Simulation summary

When monoclinic Al2Cl8Zn (space group C2/m, No. 12) is calculated with r²SCAN+rVV10, the Al quadrupolar coupling constant C_Q (absolute value) is 6.33 MHz and the max. NQR freq. (Al) is 1.78 MHz.
We ran r2SCAN on rhombohedral Li4NaPa3Se8 (space group R-3m, No. 166) and found that its PDOS(E_F) of protactinium 6d orbitals per eV per atom of Pa is 0.57, its PDOS(E_F) of protactinium 5f orbitals per eV per atom of Pa is 1.41 and its PDOS(E_F) of selenium 4p orbitals per eV per atom of Se is 0.049.
We ran r²SCAN+rVV10 on cubic Cs2LiCmAt6 (space group Fm-3m, No. 225) and found that its shortest Li–At bond length is 3.00 Å, its minimum Cm–At interatomic distance is 3.13 Å and its shortest Cs–At bond length is 4.34 Å.
We ran HSE06 on monoclinic Ni2O7PV (space group Cm, No. 8) and found that its largest absolute integrated magnetization in any Ni atomic sphere is 1.72 Bohr magnetons.
We ran r²SCAN+rVV10 on orthorhombic InSeY2 (space group Cmcm, No. 63) and found that its real part of the dielectric constant at a wavelength of 633 nm is 0.08 and its imaginary dielectric function ε_2(633 nm) is 9.9.
When triclinic C32H22CuN8O4S4 (space group P1, No. 1) is calculated with r²SCAN+rVV10, the saturation magnetization is 0.015 T.
We ran r2SCAN on tetragonal Ir4RhTa5 (space group P4/mmm, No. 123) and found that its ⟨q_Bader⟩(Ta) is 1.26 e, its ⟨q_Bader⟩(Rh) is -1.09 e and its ⟨q_Bader⟩(Ir) is -1.30 e.
We ran r2SCAN on monoclinic AlGaHf2 (space group P2_1/m, No. 11) and found that its PDOS(E_F) of hafnium 5d orbitals per eV per atom of Hf is 0.81, its PDOS(E_F) of gallium 4s orbitals per eV per atom of Ga is 0.016, its PDOS(E_F) of gallium 4p orbitals per eV per atom of Ga is 0.15 and its PDOS(E_F) of aluminum 3p orbitals per eV per atom of Al is 0.19.
When cubic F6MgPu (space group Fm-3m, No. 225) is calculated with r2SCAN, the electron DOS mass m_de is 11 m₀, the conduction band effective density of states N_c at 300 K is 9.1e+20 per cm³, the energy separation to the next conduction band of the same spin is 0.44 eV, the absolute energy difference between the majority- and minority-spin conduction band edges is 0.97 eV, the m_h is 26 m₀ and the valence band DOS mass is 16 m₀.
We ran r²SCAN+rVV10 shifted to the HSE06 gap on triclinic C15H14O5S (space group P-1, No. 2) and found that its static index of refraction (electronic only) is 1.77, its electronic dielectric constant is 3.12, its refractive index at a wavelength of 589 nm is 1.82, its long-wavelength Δn is 0.337, its optical birefringence at 589 nm is 0.384 and its Abbe value is 19.
When hexagonal AuHf3Pt2Zn3 (space group P-62m, No. 189) is calculated with r2SCAN, the imaginary part of the interband dielectric function at 0.5 eV is 71, the imaginary part of the interband dielectric function at 0.75 eV is 34, the imaginary part of the interband dielectric function at 1 eV is 27, the imaginary part of the interband dielectric function at 1.25 eV is 16, the imaginary part of the interband dielectric function at 1.5 eV is 18 and the imaginary part of the interband dielectric function at 2 eV is 27.
We ran r2SCAN on orthorhombic Al3Nb12Ti (space group Pmmm, No. 47) and found that its V/N is 17.5 Å3/atom.
We ran r2SCAN on orthorhombic AuCu5Pd6 (space group Cmmm, No. 65) and found that its real part of the dielectric constant at a wavelength of 633 nm is -8.6 and its imaginary dielectric function ε_2(633 nm) is 19.
When monoclinic Cl5Gd3O6Si2 (space group C2/m, No. 12) is calculated with r²SCAN shifted to the HSE06 gap, the photon energy hν at the 1 per micron onset of direct absorption is 6.53 eV, the computed onset–gap separation (E_onset − E_gap) is 0.33 eV, the photon energy hν at the 10 per micron onset of direct absorption is 6.72 eV, the direct absorption coefficient at 589 nm is 0.00 per μm and the ideal PCE at 0.5 μm absorber thickness (direct transitions only) is 0.0 %.
We ran r2SCAN on monoclinic GeNi4Si3 (space group P2_1/m, No. 11) and found that its imaginary part of the interband dielectric function at 3 eV is 13 and its imaginary part of the interband dielectric function at 5 eV is 15.
When cubic AsClHg3O4 (space group P2_13, No. 198) is calculated with r2SCAN, the shortest As–O bond length is 1.67 Å, the shortest Hg–O bond length is 2.23 Å and the shortest Hg–Cl bond length is 2.87 Å.
When SrNiPdSi2 (space group I-4m2) is calculated with r2SCAN, the average Bader volume per Sr atom is 17.0 Å³, the average Bader volume per Ni atom is 15.2 Å³, the average Bader volume per Pd atom is 20.2 Å³ and the average Bader volume per Si atom is 17.7 Å³.
We ran r2SCAN on K2Sn2O3 (space group I213) and found that its energy spacing of the two uppermost valence bands is 2.07 eV.
When monoclinic Au2BaGeS2Se2 (space group C2, No. 5) is calculated with r²SCAN+rVV10, the E_above_hull is 31 meV per atom, the cohesive energy E_c is 3.99 eV atom⁻¹, the calculated density is 6.57 g cm⁻³ and the formation enthalpy with spin-orbit coupling is -0.799 eV atom⁻¹.
We ran r²SCAN+rVV10 shifted to the HSE06 gap on monoclinic C10H10N2 (space group P2_1, No. 4) and found that its photon energy hν at the 1 per micron onset of direct absorption is 3.82 eV, its computed onset–gap separation (E_onset − E_gap) is 0.02 eV, its photon energy hν at the 10 per micron onset of direct absorption is 3.82 eV, its direct absorption coefficient at 589 nm is 0.00 per μm and its ideal PCE at 0.5 μm absorber thickness (direct transitions only) is 0.2 %.
When hexagonal C2GaPV4 (space group P-6m2, No. 187) is calculated with r2SCAN, the n(C 2p) per atom summed over filled states is 3.3, the centroid of the occupied C 2p PDOS (E_F = 0) is -4.70 eV, the n(P 3p) per atom summed over filled states is 3.6 and the centroid of the occupied P 3p PDOS (E_F = 0) is -4.67 eV.
When hexagonal Fe6MnP4 (space group P-6m2, No. 187) is calculated with r2SCAN, the stiffness matrix element C11 is 244 GPa, the stiffness matrix element C12 is 128 GPa, the stiffness matrix element C13 is 98.5 GPa, the stiffness matrix element C33 is 178 GPa and the stiffness matrix element C44 is 114 GPa.
When Na2DyWO4(PO4) (space group Ibca) is calculated with r²SCAN shifted to the HSE06 gap (remark: 4f levels left out), the photon energy hν at the 1 per micron onset of direct absorption is 6.51 eV, the computed onset–gap separation (E_onset − E_gap) is 0.05 eV, the photon energy hν at the 10 per micron onset of direct absorption is 6.76 eV, the direct absorption coefficient at 589 nm is 0.00 per μm and the ideal PCE at 0.5 μm absorber thickness (direct transitions only) is 0.0 %.
When monoclinic BrClH2O2Pb2 (space group Cm, No. 8) is calculated with r²SCAN+SOC, the valence-band spin splitting is 100 meV and the energy separation of the spin-split conduction bands is 18 meV.